Computed values

We ran r2SCAN on Co3Cu5Be2 (P4/mmm) and found that its max. atomic moment is 1.58 μ_B, its spontaneous magnetization is 0.01 T, its magnitude of the spin polarization at the Fermi level is 15 % and its energy change from FM to the most stable non-FM ordering is -15.5 meV per magnetic atom.
When Ti2RuO6 (P2_1/c) is calculated with r²SCAN+U, the max. atomic moment is 1.14 μ_B, the spontaneous magnetization is 0.00 T and the energy change from FM to the most stable non-FM ordering is -101 meV per magnetic atom.
When CoAl2Se4 (P2_1/m) is calculated with r²SCAN+rVV10, the max. atomic moment is 2.26 μ_B, the spontaneous magnetization is 0.00 T and the energy change from FM to the most stable non-FM ordering is -116 meV per magnetic atom.
We ran r2SCAN on Zr2Mn5Sn3 (Pmn2_1) and found that its max. atomic moment is 3.77 μ_B, its spontaneous magnetization is 0.00 T, its magnitude of the spin polarization at the Fermi level is 0.00 % and its energy change from FM to the most stable non-FM ordering is -80 meV per magnetic atom.